[PBE0-D3(BJ)/SMD//B3LYP-D4] wet-etch scission of the Si-N bond in the silicon-rich nitride cluster Si(SiH3)2(NH2)-NHSiH3 by OH⁻, 3 further explicit waters, etchant at 1 mol/L, associative path (remark: this method missed its lab check): Gibbs energy of the reactant complex relative to the separated reactants (25 °C) = 24.2 kJ/mol, Gibbs energy of the first transition state relative to the separated reactants (Si-O forms, 25 °C) = 45.9 kJ/mol, Gibbs energy of the first intermediate relative to the separated reactants (adduct, 25 °C) = 17.8 kJ/mol, Gibbs energy of the second transition state relative to the separated reactants (H transfer, 25 °C) = 37.4 kJ/mol, Gibbs energy of the second intermediate relative to the separated reactants (adduct, 25 °C) = 14.5 kJ/mol, Gibbs energy of the third transition state relative to the separated reactants (Si-O forms, 25 °C) = 60.5 kJ/mol
[PBEsol on rescaled r²SCAN geometries] rhenium (space group P63/mmc), freestanding (0001) thin film (t = 1.34 nm), 6 atomic layers, 300 K, current along [11-20] (remark: not checked against measurements): ballistic conductance per width = 20.6 G₀/nm, ballistic conductance per cross-sectional area = 1.20 ×10¹⁵ S/m², ratio to the bulk's ballistic conductance per area = 1.03, ratio to the bulk's conductivity (at the same constant relaxation time) = 1.14
[r²SCAN+rVV10 with HSE06 band edges] MgZnSe2 (space group P-4m2), Ru on Zn's site, an ordered alloy: zero phonon line (hole capture at charge -1) = 2.31 eV, relaxation energy (hole capture at charge -1) = 0.21 eV, emission width at 300 K (hole capture at charge -1) = 0.24 eV
[r²SCAN+rVV10] a-SiO2 with 1.4 free OH/nm², ligand transfer O* + TaF5 → O-TaF4* + F*, which hands F to a top Si atom (originally bonded to 4 O), 1.45 nm² cell (remark: not checked against measurements; one patch of a glass that a learned potential made; other bonds change too; the site is in a strained three-membered ring; the surface is metastable, as it has a lower form): reaction energy (from the separated reactants to the product) = -2.27 eV
[HSE06 at r²SCAN's lattice] alpha-quartz GeO2 (space group P3121), F on O's site next to interstitial H, charge 0, C1 symmetry, local vibrational mode: the highest of 3, mainly a stretch of Ge-H: harmonic wavenumber = 2359 cm-1
[PBEsol on r²SCAN+rVV10 geometries] a shorted capacitor of polar (Pca21) Hf0.5Zr0.5O2 (111) between Ru(0001) electrodes, 6 cation planes thick, ordered alloy, hcp Ru strained to fit the film, abrupt single-domain model, polarization counted from cubic fluorite, with Nb in place of the metal of the electrode's first plane at its top interface, polarized away from the top interface (remark: not checked against measurements): shift of the top interface's electron barrier from the unmodified interface's = -0.77 eV
[harmonic transition-state theory on RPBE//rev-vdW-DF2] reaction Zr(CH3)Cp2Cl* + H* → ZrCp2Cl* + CH4* on Al-terminated D023-ZrAl3(110) (remark: a lower minimum lies just before the saddle): log10 of the forward rate constant in s⁻¹ (200 °C, per site at unit coverages) = 2.1, log10 of the forward rate constant in s⁻¹ (300 °C, per site at unit coverages) = 3.8, log10 of the forward rate constant in s⁻¹ (400 °C, per site at unit coverages) = 5.1
[HSE06 ΔSCF on r²SCAN geometries] amorphous indium-zinc oxide (1:5 In:Zn), Zn atom (neighbours O at 1.92, 1.95, 1.97 and 2.13 Å; nearest metal Zn at 2.94 Å; 2.45 Å from the defect) at interstitial H (charge +1; as a hydroxyl; nearest metals Zn at 2.4 Å, Zn at 2.4 Å, Zn at 2.5 Å, Zn at 2.8 Å and Zn at 2.8 Å) (remark: not checked against measurements; a learned potential made the glass; without the cell's charged background, about 0.2 eV higher per unit of positive charge): core-level Zn 2p binding-energy shift (relative to its element's mean in the defect-free film) = -0.11 eV
[r²SCAN+rVV10] Ca,W co-doped antipolar orthorhombic Pbca ZrO2 with 6.25% Ca and 6.25% W on the cation sites, stress-free, one quasi-random Zr28Ca2W2O64 cell: effective coordination number of Ca = 6.8, mean bond length of Ca = 2.306 Å, effective coordination number of Zr = 6.7, mean bond length of Zr = 2.145 Å, effective coordination number of W = 6.6, mean bond length of W = 1.982 Å
[r²SCAN with semicore states] In-Ga-Zn oxide (amorphous, 2:3:1 metal atomic ratio), Ga atom (bonded to 4 O at 1.82 to 1.86 Å), defect-free, quenched sample 4 (remark: such values missed their lab check; a learned potential made the glass): quadrupole coupling C_Q of ⁷¹Ga = -5.0 MHz
[LAK ΔSCF on r²SCAN geometries] amorphous In-Ga-Zn oxide (In:Ga:Zn = 2:1:2), O atom (of those within 4 Å) whose 1s level changes most at an O vacancy holding one H (charge -1; with two electrons trapped on metals) (remark: not checked against measurements; a learned potential made the glass; without the cell's charged background, about 0.2 eV higher per unit of positive charge; most sites may ionize in a larger cell; some sites aren't minima in HSE06; some sites include a lasting rearrangement of the glass; most sites are probably less stable than at charge +1): core-level O 1s binding-energy shift (relative to its element's mean in the defect-free film, mean over 25 sites) = -0.15 eV, core-level O 1s binding-energy shift (relative to its element's mean in the defect-free film, lowest of 25 sites) = -0.94 eV, core-level O 1s binding-energy shift (relative to its element's mean in the defect-free film, highest of 25 sites) = 1.06 eV, core-level O 1s binding-energy shift (relative to its element's mean in the defect-free film, mean over the 3 sites where it's bonded to 3 In and 1 Zn) = 0.41 eV, core-level O 1s binding-energy shift (relative to its element's mean in the defect-free film, mean over the 3 sites where it's bonded to 1 In, 1 Ga and 1 Zn) = -0.27 eV, core-level O 1s binding-energy shift (relative to its element's mean in the defect-free film, mean over the 3 sites where it's bonded to 1 In and 2 Zn) = -0.54 eV
[DFT-r2SCAN] niobium diboride (space group P6/mmm), Sn on the Nb site (remark: not checked against measurements; the ideal crystal is unstable in this method): solution energy (against bulk Sn and bulk Nb) = 6.97 eV